| crystal | symmetry | method | result | experimental value |
|---|---|---|---|---|
| LiAsO2 | C2/c | HSE06 | calculated direct gap E_g^dir 5.29 eV | - |
| IrF6 | R-3 | HSE06 | calculated direct gap E_g^dir 3.18 eV; volumetric mass density 3.73 g/cm^3 | IrF6 (phase not stated): density 4.82 g/cm³ |